Computed values

formula & symmetry & theory & real permittivity ε′ at 633 nm & imaginary part of the dielectric function at 633 nm \\
\hline
YCuAsO & P4/nmm & DFT (r2SCAN) & 4.8 & 1.3 \\
RuRh5 & Cmmm & DFT (r2SCAN) & -39 & 38 \\
SrCu2AlSe4 & I-42m & DFT (r2SCAN) & 5.9 & 2.7 \\
Sr2Ir3PtSi4 & P-4m2 & DFT (r2SCAN) & -8.7 & 11 \\
Ca3Pd2Ga4 & C2/m & DFT (r2SCAN) & -7.7 & 16 \\
MoNiAs2 & P6_3/mmc & DFT (r2SCAN) & 10 & 22 \\
ScZr2Cu & P4mm & DFT (r2SCAN) & -5.5 & 19 \\
MnCr2MoO8 & Cmmm & r2SCAN+U & 8.3 & 5.3 \\
ordered BaMg0.5Zn0.5Bi2 & I-4m2 & r2SCAN+rVV10 & 9.7 & 5.9 \\
NbFe4Ir & F-43m & DFT (r2SCAN) & 2.3 & 34 \\
SmNiGa2 & Cmmm & DFT (r2SCAN) & -3.5 & 13 \\
BaLa3Mn4O12 & Im-3m & r2SCAN+U & 0.53 & 3.5 \\